{"formula": "brownmillerite-type Ca₂MnFeO₅", "case": "at 600 K", "xc": "r²SCAN+U", "cutoff frequency for 50% of the phonon heat transport [cm⁻¹]": 72, "cutoff frequency for 90% of the phonon heat transport [cm⁻¹]": 303}
{"formula": "MoNi₄", "sg": "I4/m", "case": "at 300 K", "xc": "DFT (r2SCAN)", "cutoff frequency for 50% of the phonon heat transport [cm⁻¹]": 143, "cutoff frequency for 90% of the phonon heat transport [cm⁻¹]": 211}
{"formula": "FeAuO₄", "sg": "I4₁md", "case": "at 300 K", "xc": "r²SCAN+U", "cutoff frequency for 50% of the phonon heat transport [cm⁻¹]": 76, "cutoff frequency for 90% of the phonon heat transport [cm⁻¹]": 155}
{"formula": "NiGeSe₃", "sg": "C2/m", "case": "at 600 K", "xc": "r²SCAN+rVV10", "cutoff frequency for 50% of the phonon heat transport [cm⁻¹]": 62, "cutoff frequency for 90% of the phonon heat transport [cm⁻¹]": 119}
{"formula": "CuPt₃O₈", "sg": "R3̄m", "case": "at 300 K", "xc": "r²SCAN+rVV10", "cutoff frequency for 50% of the phonon heat transport [cm⁻¹]": 71, "cutoff frequency for 90% of the phonon heat transport [cm⁻¹]": 173}
{"formula": "CdGa2SnAs4", "sg": "I-42m", "case": "at 600 K", "xc": "r²SCAN+rVV10", "cutoff frequency for 50% of the phonon heat transport [cm⁻¹]": 37, "cutoff frequency for 90% of the phonon heat transport [cm⁻¹]": 108}
{"formula": "zincblende gallium antimonide", "case": "at 600 K", "xc": "r²SCAN+rVV10", "cutoff frequency for 50% of the phonon heat transport [cm⁻¹]": 39, "cutoff frequency for 90% of the phonon heat transport [cm⁻¹]": 84}
{"formula": "chalcopyrite copper gallium disulfide", "sg": "I4̄2d", "case": "at 600 K", "xc": "DFT (r2SCAN)", "cutoff frequency for 50% of the phonon heat transport [cm⁻¹]": 40, "cutoff frequency for 90% of the phonon heat transport [cm⁻¹]": 74}
{"formula": "dicopper tin trisulfide (Cu₂SnS₃)", "sg": "Cmc2₁", "case": "at 300 K", "xc": "DFT (r2SCAN)", "cutoff frequency for 50% of the phonon heat transport [cm⁻¹]": 37, "cutoff frequency for 90% of the phonon heat transport [cm⁻¹]": 78}
{"formula": "Al2GeO5", "sg": "Cmcm", "case": "at 300 K", "xc": "DFT (r2SCAN)", "cutoff frequency for 50% of the phonon heat transport [cm⁻¹]": 86, "cutoff frequency for 90% of the phonon heat transport [cm⁻¹]": 316}
{"formula": "rosiaite-type manganese antimonate", "case": "at 300 K", "xc": "r²SCAN+U", "cutoff frequency for 50% of the phonon heat transport [cm⁻¹]": 83, "cutoff frequency for 90% of the phonon heat transport [cm⁻¹]": 244}
{"formula": "LaZn2PN4", "sg": "I-42m", "case": "at 600 K", "xc": "DFT (r2SCAN)", "cutoff frequency for 50% of the phonon heat transport [cm⁻¹]": 66, "cutoff frequency for 90% of the phonon heat transport [cm⁻¹]": 207}
{"formula": "RbCuO₂", "sg": "Cmcm", "case": "at 600 K", "xc": "DFT (r2SCAN)", "cutoff frequency for 50% of the phonon heat transport [cm⁻¹]": 160, "cutoff frequency for 90% of the phonon heat transport [cm⁻¹]": 338}
{"formula": "Cu₂ScO₄", "sg": "C2/c", "case": "at 600 K", "xc": "DFT (r2SCAN)", "cutoff frequency for 50% of the phonon heat transport [cm⁻¹]": 95, "cutoff frequency for 90% of the phonon heat transport [cm⁻¹]": 224}
{"formula": "AgGa₅Se₈", "sg": "P4̄2m", "case": "at 600 K", "xc": "r²SCAN+rVV10", "cutoff frequency for 50% of the phonon heat transport [cm⁻¹]": 35, "cutoff frequency for 90% of the phonon heat transport [cm⁻¹]": 89}
{"formula": "Mg2GeS4", "sg": "I-42m", "case": "at 300 K", "xc": "DFT (r2SCAN)", "cutoff frequency for 50% of the phonon heat transport [cm⁻¹]": 52, "cutoff frequency for 90% of the phonon heat transport [cm⁻¹]": 150}